DFT results

We ran r2SCAN on HSE06 geometries on the (Ca_Al–Mg_Al) defect complex in α-aluminum oxide in R3̄c (charge -1, spin 1/2, about C1 symmetry, nucleus: O with 3 Al at 1.85 to 1.97 Å and 1 Mg at 2.21 Å, 2.16 Å from the atom with the most spin) and found that its ¹⁷O nuclear quadrupole coupling e²Qq/h is -6.24 MHz and its ∫(ρ↑ − ρ↓) dV over the atom's Voronoi cell is 0.408 electrons. When the (Ti_Hf–Zr_Hf) defect complex in monoclinic hafnia (charge +1, spin 1/2, about C1 symmetry, nucleus: O with 3 Hf at 2.03 to 2.19 Å, 2.76 Å from the atom with the most spin) is calculated with PBEsol on HSE06 geometries (remark: the sign means little, as η is near 1), the ¹⁷O nuclear quadrupole coupling e²Qq/h is -1.27 MHz.